Computed values

| formula | symmetry | case | method | remark | result |
|---|---|---|---|---|---|
| PbSnS2 | #14 | Al_Pb, 1 out of 8 | SevenNet-l3i5 (machine-learned potential) | doubtful: it includes the strain energy of another functional's geometry | substitution energy E_sub -0.5 eV |
| GeSnSSe3 | P1 | - | LDA | doubtful: the gap is so narrow that the bands may be crossed or inverted | calculated bandgap energy 0.1 eV |
| Mo2SSe2Te | #160 | S_Te^0, 24-atom supercell, elemental reference states | LDA | doubtful: it includes the strain energy of another functional's geometry | formation energy E_f -1.3 eV |
| HfCu8In3 | #1 | V_In^0 (next to 12 Cu, 3 Hf and 1 In), calculated in a cell of 36 atoms | HSE06 | - | electronic density of states near the Fermi level (within about 0.4 eV) 0.212 states/eV per atom |
| CrAl4 | I4/m | (110) surface, 9.1 Å film | LDA | - | electronic density of states near the Fermi level (within about 0.2 eV) 0.707 states/eV per atom; spin polarisation near the Fermi level 2.66 %; largest single-site spin moment (m_max) 0.446 Bohr magnetons |
| UCuAs2 | P4/nmm | Ag substituting for Cu, 1 in 8 | PBEsol | - | a 3.904 Å; unit-cell edge length c 9.451 Å; average bond length at the dopant site (8 nearest neighbors) 2.695 Å; volume change per atom 1.208 % |
| Ti2C | #141 | Ru_Ti, 1 out of 16 | TM | - | electronic density of states near the Fermi level (within about 0.4 eV) 0.674 states/eV per atom |
| SrMg6Zn4 | #187 | - | PBEsol | - | electronic density of states near the Fermi level (within about 0.4 eV) 0.377 states/eV per atom |
| LaPdIn2 | - | thin (001)-oriented layer, ca. 11 Å thick, outermost indium exchanged for tin | HSE06 | - | work function φ 4.3 eV |
| Ti5Nb2 | #15 | (001)-oriented surface, 13.4 Å thick layer | HSE06 | - | electronic density of states near the Fermi level (within about 0.2 eV) 0.854 states/eV per atom |
| InSe2 | C2/m | - | rVV10 | - | mean atomic volume 27 Å^3/atom |
| Cs2Rb2Cd4SbAs3 | #107 | - | MACE-MPA-0 (machine-learned potential) | - | mean atomic volume 34 Å^3/atom |